a-InGaZnO4 obtained at a quenching rate of 3 K ps⁻¹, Zn atom (bonded to 4 O; 3.45 Å from the defect) at an O vacancy holding one H (charge -1; as H on metal; the missing O was bonded to 2 In, 1 Ga and 1 Zn; nearest metals In at 1.3 Å, In at 2.1 Å, Ga at 2.3 Å, Zn at 2.7 Å and Ga at 3.4 Å) by LAK on r²SCAN geometries (remark: such values missed their lab check; a learned potential made the glass; metals trap two of the electrons, and in HSE06 such forms are almost never as stable as charge +1) -> quadrupole coupling C_Q of ⁶⁷Zn 26.4 MHz